DFT results

| Compound | Symmetry | Case | Theory | Remark | Result |
|---|---|---|---|---|---|
| SiMe3F adsorbed on bare cubic TaN(100), distorted | - | coverage 0.65 per nm², intact | r²SCAN+rVV10 | the thin slab distorts; the surface is metastable, as it has a lower form; at best metastable, as a reacted form is lower in r2SCAN+rVV10 | net charge of the adsorbed species by Bader partitioning -0.04 e; adsorbate-induced work function change -0.70 eV |
| Si(100) 2×1 with both atoms of every dimer bearing one H | - | etch step H2O2(g) → H2O (near the surface, with no covalent bond to it) + O (on its neighbour Si), with the surface's Si-Si parted (the first reaction of H2O2 near the C-Si dimer bond of (*Si)2(*SiH)CH; C in place of the reacting Si atom), 1.18 nm² cell | RPBE//r²SCAN+rVV10 | not checked against measurements | binding energy of the reactant on the surface before reaction (negative if bound) 0.08 eV; ΔE_rxn (separated reactants → product) -1.41 eV |
| pseudomorphic Zn overlayer on Au(110) | - | - | PBEsol | the same calculation in r2SCAN+rVV10 missed its lab check on wetting; two layers have merged into one denser, buckled layer; includes a change of the substrate itself; a form with a torn or sheared substrate is lower | ΔE per atom for adding monolayer 2 from unstrained bulk metal 0.19 eV |
| a single W adatom on Cu(100) with Mn in a quarter of its top layer | - | - | RPBE | the same calculation in r2SCAN+rVV10 missed its lab check on metal adatoms; the adatom is metastable, as it's lower once it enters or rearranges the surface; functionals disagree on its spin; the added element's arrangement is assumed | Eb of the adatom relative to the free atom (negative = bound) -3.937 eV |
| neutral N atom interacting with a neutral Zr atom in vacuum | - | lowest electronic state found, relative to the separate atoms | scalar-relativistic r²SCAN | not checked against measurements | interaction potential at an internuclear distance of 0.15 Å 9283.0 eV; interaction potential at an internuclear distance of 0.2 Å 5435.1 eV; interaction potential at an internuclear distance of 0.25 Å 3497.4 eV; interaction potential at an internuclear distance of 0.3 Å 2312.8 eV; interaction potential at an internuclear distance of 0.35 Å 1576.6 eV; interaction potential at an internuclear distance of 0.4 Å 1108.7 eV |
| gas-phase reaction Ta(OtBu)5 → Ta(OtBu)4 + OtBu | - | - | PBE0-D3(BJ) | not checked against measurements | bond dissociation enthalpy, ΔH_298 400.5 kJ mol⁻¹; reaction entropy at 298 K and 1 bar 240 J/(mol K) |
| gaseous GeH2 | - | name: germylene | r²SCAN-D4//ωB97X-D3(BJ) | not checked against measurements | adiabatic IE to a weakly bound cationic complex of fragments 8.90 eV; EA_vert 1.26 eV; AEA 1.30 eV; anion vertical electron detachment energy (VEDE) 1.28 eV |
| amorphous InGaZnO4 of low density (5.53 g/cm³) | - | O atom (bonded to 1 In, 1 Ga and 1 Zn at 1.83 to 2.23 Å), defect-free, quenched sample 3 | LAK on r²SCAN geometries | such values missed their lab check; a learned potential made the glass | nuclear quadrupole coupling constant C_Q of ¹⁷O -3.16 MHz |
| cubic diamond (C) | - | substitutional Fe, net spin 0 μB at charge 0 and 1 μB at charge -1 | r²SCAN | such energies were too low in their lab check | vertical luminescence energy for conduction-band electron capture, initial defect charge 0 0.54 eV; E_abs for electron photoemission to the conduction band from q = -1 (vertical) 0.97 eV; Eem^vert (h⁺ capture, initial q = -1) 3.39 eV; vertical optical transition energy for hole ionization at q = 0 3.82 eV |
| gas-phase reaction MnCp(CO)2(PEt3) → MnCp(CO)(PEt3) + CO | - | - | r²SCAN-D4//PBE0-D3(BJ) | this method missed its lab check; the functionals disagree widely | bond dissociation enthalpy, ΔH_298 241.5 kJ mol⁻¹ |
| gaseous S(NEt2) | - | name: (diethylamido)sulfur | ωB97M-V//ωB97X-D3(BJ) | not checked against measurements | AEA 1.24 eV |
| Ge-doped monoclinic Hf₀.₅Zr₀.₅O₂ (P21/c) with 3.12% of cation sites doped and uncompensated O vacancies on 1.56% of O sites | - | stress-free, one quasi-random Zr16Hf15GeO63 cell | LDA | not checked against measurements | average clamped static dielectric constant 18.7; mean high-frequency relative permittivity 5.21; smallest principal component of the clamped static dielectric tensor 15.7; middle eigenvalue of the static dielectric tensor at fixed strain 19.4; largest principal low-frequency dielectric constant, clamped (fixed strain) 21.0 |
| quartz (SiO₂) | P3₂21, no. 154 | Si-site Os, net spin 3 μB at charge -1 and 2 μB at charge -2, in a metastable form at charge -2 | r²SCAN | such values missed their lab check | 0 K emission peak width (FWHM) for capture of a VBM hole by the -2 charge state 0.60 eV |
| GaP | - | P-site F, charge +2, F relaxed off the site, no free-carrier scattering, 1e20 defects/cm³ | HSE06 (partly with r²SCAN force constants) + T-matrix and Boltzmann transport | the same calculation in r2SCAN missed its lab check on dopants that give free carriers; the defect's scattering is probably a little low | LTC at 300 K with the defect modelled solely by changes in interatomic force constants 30.6 W/mK |
| the gas-phase reaction NbEtCl4 → NbCl4 + Et | - | - | CCSD(T)//PBE0-D3(BJ) | not checked against measurements | bond dissociation enthalpy, ΔH_298 161.8 kJ mol⁻¹ |
| GaN | - | Ga-site La, neutral | PBEsol (partly with r²SCAN force constants) + T-matrix | not checked against measurements; from a small supercell, whose images affect the defect strongly | resonant frequency of phonon–defect scattering 2.5 THz |
| clean Si(001)-2×1, strained by +3.0% in its plane | - | reaction Ga (adatom) + Si (top layer) → Ga (top layer) + Si (adatom) (an adatom's exchange into the top layer), 2.51 nm² cell | transition-state theory on rev-vdW-DF2//r²SCAN+rVV10 | not checked against measurements; a bare dimer is flat rather than buckled in some state; on this stretched face a flat dimer may be lower | log10 of the rate coefficient for crossing the barrier, in s⁻¹, at 400 °C 1.6; log10 of the rate coefficient for crossing the barrier, in s⁻¹, at 600 °C 4.1; log10 of the rate coefficient for crossing the barrier, in s⁻¹, at 800 °C 5.7; log10 of the rate coefficient for crossing the barrier, in s⁻¹, at 1000 °C 6.8 |
| thermal ALD of TiAl on Al-terminated γ-TiAl(110) from Ti(N(CH3)2)3Cp, then Al(CH3)3, then H2 | - | doses: 10 Pa for 2 s then 100 Pa for 10 s then 100 Pa for 10 s, with 5 s purges | a mean-field microkinetic model on rev-vdW-DF2 (worse than guessing on published processes) | this model missed its lab check; the model has no sink for the precursor's carbon, so any that stays limits growth; no growth of TiAl, with solid TiC favoured; that may be false, as this functional puts deposition too far uphill; not yet steady | net GPC (Al, 100 °C) -0.014 atoms/nm²; net GPC (Ti, 100 °C) 0.00 atoms/nm²; net GPC (Al, 300 °C) 0.027 atoms/nm²; net GPC (Ti, 300 °C) 0.00 atoms/nm² |
| amorphous multicomponent oxide with In, Ga and Zn cations in a mole ratio of 1:3:2 | - | O atom (bonded to 1 In and 2 Ga; 3.98 Å from the defect) at an O vacancy holding one H (charge +1; as H on metal; the missing O was bonded to 1 Ga and 3 Zn; nearest metals Ga at 1.7 Å, Zn at 2.1 Å, Zn at 2.1 Å, Zn at 2.3 Å and Ga at 3.0 Å) | HSE06 on r²SCAN geometries | such values missed their lab check; a learned potential made the glass | nuclear quadrupole coupling constant C_Q of ¹⁷O 4.94 MHz |
| amorphous multicomponent oxide with In, Ga and Zn cations in a mole ratio of 3:1:2 | - | In atom (with a share of the trapped electrons; neighbours O at 2.11, 2.17 and 2.30 Å; nearest metal In at 2.82 Å; 3.38 Å from the defect) at interstitial H (charge -1; as a hydroxyl; nearest metals Zn at 2.2 Å, In at 2.5 Å, In at 2.7 Å, Ga at 3.3 Å and Ga at 3.3 Å) | LAK ΔSCF on r²SCAN geometries | not checked against measurements; a learned potential made the glass; the structure isn't a minimum in HSE06; it may ionize in a larger cell; metals trap two of the electrons, and in HSE06 such forms are almost never as stable as charge +1; includes a lasting rearrangement of the glass; without the cell's charged background, about 0.2 eV higher per unit of positive charge | core-electron binding energy shift ΔCEBE of In 3d from the In mean in the defect-free film 0.00 eV |
| Si₂ON₂ | Cmc2₁, no. 36 | Si-site Na, in the growth that favours it most, with chemical potentials relative to the elements of -1.18 eV for Na and -1.6 eV for Si | r²SCAN with HSE06 band edges + a polaron self-interaction correction | not converged with the cell's size; not checked against measurements | defect formation energy at the valence band maximum (q = -2) 13.56 eV; formation energy (EF = Eg/2) 6.95 eV |
| an isolated pair of neutral Ar and Zn atoms | - | lowest electronic state found, spin-unrestricted | scalar-relativistic r²SCAN | - | difference between the numbers of majority- and minority-spin electrons at 3 Å 0.00; difference between the numbers of majority- and minority-spin electrons at 3.25 Å 0.00; difference between the numbers of majority- and minority-spin electrons at 3.5 Å 0.00 |
| fifth transition state in the aqueous cleavage of the Si-N bond of Si(NH2)F2-NH2 (a cluster model of silicon nitride) by acid hydrolysis with H3O⁺ | - | 3 further explicit waters, etchant at 1 mol/L, associative path; at this point: Si-N breaks and H transfer | B3LYP-D4/C-PCM | - | r(Si–N_leaving) 2.919 Å; magnitude of the imaginary wavenumber 143 1/cm |
| reaction Rh(acac)* + O* → Rh* + CH3C(O)2CHC(CH3)O* on Rh(211) | - | acac: acetylacetonate | optB88-vdW//rev-vdW-DF2 | this method puts whole depositions too far uphill | reaction energy E_rxn, non-interacting separate adsorbates 0.91 eV |